Computed values

When cubic IrLi2Sb in No. 216 is calculated with WC, the minimum optical phonon frequency ω_min at the Γ point (imaginary modes negative) is 145.8 1/cm.

When orthorhombic Cu2GeS2Se in No. 44 is calculated with PET-MAD-S 1.6 (machine-learned potential), the minimum optical phonon frequency ω_min at the Γ point (imaginary modes negative) is 66.10 1/cm, the average κL at 300 K is 3.982 W/m-K and the average κL at 300 K (isotopically pure) is 4.009 W/m-K.

When LiMg2AlSe4 in I-4 is calculated with PET-MAD-S 1.6 (machine-learned potential), the minimum optical phonon frequency ω_min at the Γ point (imaginary modes negative) is 84.01 1/cm.

When Mg2ScPd3 in P4/mmm is calculated with DFT-PBEsol, the minimum optical phonon frequency ω_min at the Γ point (imaginary modes negative) is 90.02 1/cm.